first transition state in the aqueous cleavage of the Sn-O bond of Sn(CH3)(OH)2-OSn(OH)2CH3 (a cluster model of a tin-oxo resist) by HCl, 3 further explicit waters, etchant at 1 mol/L, its parts already together, a path on which the metal first binds the new group; at this point: Sn-Cl forms by B3LYP-D4/C-PCM → Sn-O distance (bond to the leaving group) 2.052 Å, magnitude of the imaginary frequency 43 cm-1, Sn-Cl distance (forming bond) 3.243 Å, angle between the forming bond and the bond to the leaving group 141 degrees
intermediate of the Sn(OH)-OSnOH + HF reaction (SnO cluster model, Sn–O cleavage, in water), 3 further explicit waters, etchant at 1 mol/L, a path on which the metal first binds the new group; at this point: with the bond whole and a new group other than water on the metal by B3LYP-D4/C-PCM → Sn-O distance (bond to the leaving group) 2.204 Å, Sn-F distance (new bond) 2.091 Å, angle between the new bond and the bond to the leaving group 86 degrees